a-SiO2 with a surface OH coverage of 4.1 per nm², N,N-dimethylaniline adsorbed, supercell area of 1.45 nm²
functional: r2SCAN+rVV10
remark: one patch of a glass that a learned potential made; the slab has a lower form
shortest carbon–hydrogen distance, from the molecule to the surface: 2.24 Å
q_Bader of the adsorbed molecule: 0.08 e

amorphous Si3N4, surface groups: 4.3 NH2/nm² + 4.3 NH/nm², bis(cyclopentadienyl)ruthenium adsorbed on a full inhibitor layer of butanal (bound by butanal → C4H8O*; 0.9 per nm²), supercell area of 1.16 nm²
functional: r2SCAN+rVV10
remark: one patch of a glass that a learned potential made; the slab has a lower form
shortest carbon–hydrogen distance, from the molecule to the surface: 2.37 Å
height of the precursor's Ru relative to the undisturbed layer's topmost non-H atom: -1.9 Å
q_Bader of the adsorbed molecule: 0.01 e